Calculated properties

- Co5Nd2Zn2 [R-3m]: PBE ΔHf -0.1 eV atom⁻¹